First-principles data

When a Si vacancy (charge 0; spin moment 2 μB; 7.3 Å into the Si0.75Ge0.25 from the Si0.75Ge0.25/SiO2 interface at the channel's upper face; nearest its centre are Ge at 2.0 Å, Si at 2.1 Å and Ge at 2.3 Å) in a stack of HfO$_2$/SiO$_2$ on (001) Si$_{0.75}$Ge$_{0.25}$ coherently strained to silicon is calculated with PBEsol on HSE06 geometries (remark: atoms' shifts narrowly missed their lab check; one small model of the interface; the alloy is an ordered stand-in), the defect-induced Ge 2p BE shift in the initial-state approximation (one atom, 2.0 Å from the defect center) is 0.17 eV, the defect-induced Si 2p BE shift in the initial-state approximation (one atom, 2.1 Å from the defect center) is 0.44 eV, the defect-induced Ge 2p BE shift in the initial-state approximation (one atom, 2.3 Å from the defect center) is -0.13 eV, the defect-induced Si 2p BE shift in the initial-state approximation (one atom, 2.4 Å from the defect center) is -0.01 eV, the defect-induced Ge 2p BE shift in the initial-state approximation (one atom, 3.6 Å from the defect center) is 0.14 eV and the defect-induced Ge 2p BE shift in the initial-state approximation (one atom, 3.7 Å from the defect center) is 0.11 eV.